First-principles data

| crystal | case | theory | remark | 0 K thermochemical threshold energy [eV] |
|---|---|---|---|---|
| the gas-phase dissociative ionization e⁻ + MeOH → OCH3 + H⁺ + 2 e⁻ | parent molecule: methanol | r²SCAN-D4//ωB97X-D3(BJ) | - | 17.76 |
| the gas-phase dissociative ionization e⁻ + InCl3(NCMe) → InCl3⁺ + MeCN + 2 e⁻ | NCMe: acetonitrile | B2GP-PLYP-D3(BJ)//ωB97X-D3(BJ) | not checked against measurements | 11.98 |
| the gas-phase dissociative electron attachment e⁻ + HNsBu2 → CH3CH2CH(CH3)NH⁻ + CH3CHCH2CH3 | parent molecule: di-sec-butylamine | B2GP-PLYP-D3(BJ)//ωB97X-D3(BJ) | not checked against measurements | 2.60 |
| the gas-phase dissociative ionization e⁻ + InMe(OSiH3) → InMe⁺ + SiH3O + 2 e⁻ | - | ωB97M-V//ωB97X-D3(BJ) | not checked against measurements | 10.12 |
| gas-phase dissociative ionization e⁻ + SiMe3(dmae) → SiMe3 + dmae⁺ (rearranged) + 2 e⁻ | dmae: 2-dimethylaminoethoxo | ωB97M-V//ωB97X-D3(BJ) | not checked against measurements | 9.95 |
| gas-phase dissociative ionization e⁻ + InMePh → InPh + CH3⁺ + 2 e⁻ | - | B2GP-PLYP-D3(BJ)//ωB97X-D3(BJ) | not checked against measurements | 10.72 |
| the gas-phase dissociative ionization e⁻ + Si(OH)(OMe)3 → Si(OMe)3 + OH⁺ + 2 e⁻ | - | PBE0-D3(BJ)//ωB97X-D3(BJ) | not checked against measurements | 18.60 |
| gas-phase reaction e + BrF5 → BrF4 + F⁺ + 2e | - | CCSD(T)//ωB97X-D3(BJ) | not checked against measurements | 19.84 |
| the gas-phase dissociative electron attachment e⁻ + ReCl4 → ReCl3 + Cl⁻ | - | r²SCAN-D4//ωB97X-D3(BJ) | not checked against measurements | -0.11 |
| the gas-phase dissociative ionization e⁻ + SiF(NH3) → Si(NH3)⁺ + F + 2 e⁻ | - | B2GP-PLYP-D3(BJ)//ωB97X-D3(BJ) | not checked against measurements | 12.22 |
| the gas-phase dissociative electron attachment e⁻ + TiF(OH) → Ti(OH) + F⁻ | - | ωB97M-V//ωB97X-D3(BJ) | not checked against measurements; a ground state's spin is unsure | 3.23 |
| S(OH)⁻ + O dissociation channel of electron attachment to an isolated SO(OH) molecule | - | CCSD(T)//ωB97X-D3(BJ) | not checked against measurements | 3.27 |
| gas-phase DEA reaction ZrOCl2 + e⁻ → ZrOCl + Cl⁻ | - | CCSD(T)//ωB97X-D3(BJ) | not checked against measurements | 1.55 |
| the gas-phase dissociative electron attachment e⁻ + YFCl2 → YCl2⁻ + F | - | r²SCAN-D4//ωB97X-D3(BJ) | not checked against measurements | 5.60 |
| the gas-phase dissociative ionization e⁻ + Zn(GeH3)Cl → ZnCl⁺ + GeH3 + 2 e⁻ | - | CCSD(T)//ωB97X-D3(BJ) | not checked against measurements | 11.92 |
| the gas-phase dissociative electron attachment e⁻ + MoCl3Br2 → MoCl2Br2 + Cl⁻ | - | CCSD(T)//ωB97X-D3(BJ) | not checked against measurements; some of this molecule's thresholds have a large triples correction | -1.66 |
| gas-phase dissociative ionization e⁻ + TaCl4(NHMe) → TaCl4 + NHMe⁺ (rearranged) + 2 e⁻ | - | B2GP-PLYP-D3(BJ)//ωB97X-D3(BJ) | not checked against measurements | 9.56 |
| the gas-phase dissociative ionization e⁻ + Ni(C2H4) → Ni + C2H4⁺ + 2 e⁻ | - | B2GP-PLYP-D3(BJ)//ωB97X-D3(BJ) | not checked against measurements | 12.26 |
| the gas-phase dissociative ionization e⁻ + GeH2(NMe2) → GeH(NMe2)⁺ + H + 2 e⁻ | - | CCSD(T)//ωB97X-D3(BJ) | not checked against measurements | 9.98 |
| gas-phase dissociative ionization e⁻ + CoCl2(NHMe2) → CoCl2 + HNMe2⁺ + 2 e⁻ | - | PBE0-D3(BJ)//ωB97X-D3(BJ) | not checked against measurements | 9.37 |
| the gas-phase dissociative ionization e⁻ + Cu(NMe2)2 → Cu(NMe2) + NMe2⁺ + 2 e⁻ | - | r²SCAN-D4//ωB97X-D3(BJ) | not checked against measurements; a ground state's spin is unsure; the ion is taken intact, though it has a lower isomer | 11.62 |
| reaction BH3(AsH3)(g) + e⁻ → BH2(AsH3)⁺(g) + H⁻(g) + e⁻ | - | ωB97M-V//ωB97X-D3(BJ) | not checked against measurements | 9.78 |
| the gas-phase dissociative ionization e⁻ + NbCl4(NCO) → NbCl3(NCO)⁺ + Cl + 2 e⁻ | - | B2GP-PLYP-D3(BJ)//ωB97X-D3(BJ) | not checked against measurements | 10.52 |
| gas-phase DEA reaction SbH2(NH2) + e⁻ → SbH(NH2) + H⁻ | - | ωB97M-V//ωB97X-D3(BJ) | not checked against measurements | 1.91 |